DFT results

BeZnO2 (space group Cm); mBJ; calculated energy band gap: 4.39 eV
CsCl-type PdIn; BLYP; calculated energy band gap: 0.00 eV; vs observed: band gap 0 eV (B2, a metal, no gap)